DFT results

tetragonal Y4GeS3 (I4/mmm, No. 139) by r2SCAN → ε″ (interband, 0.5 eV) 15, ε″ (interband, 0.75 eV) 7.5, ε″ (interband, 1 eV) 4.6, ε″ (interband, 1.25 eV) 2.4, ε″ (interband, 1.5 eV) 3.4, ε″ (interband, 2 eV) 5.0